Computed values

Within r2SCAN meta-GGA, InSiTe3 (P-31m) (+4.5% shear strain between [11-20] and [1-100]) is found to have a photon energy at which the absorption coefficient reaches 10 μm⁻¹ of 1.586 eV, an optical reflectivity at a wavelength of 589 nm of 37.75 %, an index of refraction n for 589 nm light of 3.955, an optical constant k at λ = 589 nm of 0.929, an index of refraction n for 193 nm light of 1.367 and an optical constant k at λ = 193 nm of 2.598.
Within GGA-PBEsol, Fe$_{5}$GaSn$_{2}$ (P4/mmm, tetragonal) is found to have a mean atomic volume of 13.4 Å3/atom.
Within r2SCAN meta-GGA, Fe$_{4}$PtPd$_{3}$ (P4/mmm, tetragonal) is found to have a density of 11.14 g/cm3, an average nearest-neighbour interatomic distance of 2.674 Å, a lattice parameter along the a axis of 2.716 Å, a lattice parameter c of 14.91 Å and an average distance from the Pt site to its 12 nearest neighbors of 2.690 Å.
Within LDA (VWN), USbSe (P4/nmm, tetragonal) is found to have a density of states N(E) averaged over approximately E$_{F}$ ± 0.2 eV of 2.281 states/eV per atom, a DOS spin polarization near E$_{F}$ of 84.19 % and a largest local spin magnetic moment μ$_{spin}$ of 2.233 μ_B. In experiments on it, the ordered moment is 1.5 μB (ZrSiS type, for U).